HSE06 with spin-orbit coupling run on alpha-titanium(III) oxide finished: ΔEg (smallest vertical gap minus band gap, HSE06 with SOC) = 0.09 eV, HSE06 band gap reduction due to spin-orbit coupling = 0.02 eV
HSE06 with spin-orbit coupling run on Cu2ZnSnSe2S2 (space group Pmn2_1, orthorhombic) finished: ΔEg (smallest vertical gap minus band gap, HSE06 with SOC) = 0.00 eV, HSE06 band gap reduction due to spin-orbit coupling = 0.01 eV
HSE06 with spin-orbit coupling run on SrBi2Te4 (space group R-3m, rhombohedral) finished: ΔEg (smallest vertical gap minus band gap, HSE06 with SOC) = 0.00 eV, HSE06 band gap reduction due to spin-orbit coupling = 1.03 eV
HSE06 with spin-orbit coupling run on beta-CsBiS2 (space group P2_1/c, monoclinic) finished: ΔEg (smallest vertical gap minus band gap, HSE06 with SOC) = 0.18 eV, HSE06 band gap reduction due to spin-orbit coupling = 0.25 eV
HSE06 with spin-orbit coupling run on Mg2Ge2As3P (space group C2, monoclinic) finished: ΔEg (smallest vertical gap minus band gap, HSE06 with SOC) = 0.00 eV, HSE06 band gap reduction due to spin-orbit coupling = 0.04 eV
HSE06 with spin-orbit coupling run on Sb2AsS2 (space group C2/m, monoclinic) finished: ΔEg (smallest vertical gap minus band gap, HSE06 with SOC) = 0.13 eV, HSE06 band gap reduction due to spin-orbit coupling = 0.05 eV
HSE06 with spin-orbit coupling run on Ga2BiP (space group I-42d, tetragonal) finished: ΔEg (smallest vertical gap minus band gap, HSE06 with SOC) = 0.00 eV, HSE06 band gap reduction due to spin-orbit coupling = 0.29 eV
HSE06 with spin-orbit coupling run on Bi2O2Se (space group I4/mmm) finished: ΔEg (smallest vertical gap minus band gap, HSE06 with SOC) = 0.88 eV, HSE06 band gap reduction due to spin-orbit coupling = 0.28 eV